First-principles data

* Mo(110) on ThO2(110) (fluorite structure): r2SCAN+rVV10 with HSE06 band edges Schottky barrier to the conduction band 2.23 eV
* TiGe2(010)/Ge(001) contact with In dopant atoms on interfacial Ge sites, 1.24×10¹⁴/cm²: HSE06 hybrid DFT (remark: an idealized interface; the same calculation in r2SCAN failed its lab check) electron Schottky barrier height 0.68 eV, valence-band Schottky barrier 0.07 eV
* F-43m BAs (111)B contacted by P6/mmm ThNi2 (0001): r2SCAN+rVV10 with HSE06 band edges (remark: this method failed a lab check: a barrier's change between two metals on one substrate) Schottky barrier to the conduction band 1.51 eV, Schottky barrier to the valence band 0.24 eV
* HfPt3 on an AlGaN2 (0001) substrate: r2SCAN with HSE06 band edges (remark: this method failed its lab check) Schottky barrier to the conduction band 1.58 eV, Schottky barrier to the valence band 2.60 eV